Computed values

We ran r2SCAN+D3(BJ) on tetragonal Ba4SbTe2Br (space group #139) and found that its formation energy from the elements is -2.00 eV/atom.

When orthorhombic Sr2Nb2Se7 (space group #36) is calculated with r²SCAN, the formation energy from the elements is -1.26 eV/atom.

We ran r²SCAN on trigonal La3Tl2Zn (space group #164) and found that its formation energy from the elements is -0.46 eV/atom.

When stannite-type Cu2ZnGeTe4 is calculated with MACE-MPA-0 (machine-learned potential), the formation energy from the elements is -0.21 eV/atom.